Calculated properties

According to ωB97M-V/SMD//B3LYP-D4, the aqueous oxidation of the Si-Si bond of SiF-Si at a corner of a ten-atom cage cut from silicon and capped with H, as on a (111) face (a cluster model of silicon) by H2O2 (3 further explicit waters, etchant at 1 mol/L, multistep oxidation) (remark: this method missed its lab check) has a gas-phase electronic component of the free-energy barrier at 25 °C of 31.0 kJ/mol, a ΔΔG‡_solv (continuum model, 25 °C) of 1.3 kJ/mol, a ZPE correction to the activation free energy at 25 °C of -2.2 kJ/mol, a thermal enthalpy contribution to ΔG‡ at 25 °C of -2.2 kJ/mol and an entropic component of the activation free energy (−TΔS, 25 °C) of 59.6 kJ/mol.
According to DFT (PBEsol), the band of the Al-O stretch of OH bonded to two Al (2 modes per cell) at the reacting site before the step O-H* + O-MoF5* → (O)2MoF4* + HF (earlier: MoF6 binds at O-H and loses F as HF) on hydroxylated α-Al<sub>2</sub>O<sub>3</sub>(0001) (15.3 bridging OH/nm²) (1.4 nm² cell) has a d<sub>avg</sub> of the bonds involved in the stretching mode of 1.811 angstrom.